Calculated properties

* C on O's site near the interface of amorphous SiO2 on β-Ga2O3(-201), 3.2 Å from interface 1 on the β-Ga<sub>2</sub>O<sub>3</sub> side: TASK (remark: one site in one model; a metastable level in HSE06; includes a wider rearrangement of the stack; an unsure charge correction; its depth differs with its charge; the same calculation in HSE06 missed its lab check) Fermi-level position of the +6/+5 charge-state crossover above the β-Ga<sub>2</sub>O<sub>3</sub> VBM 2.81 eV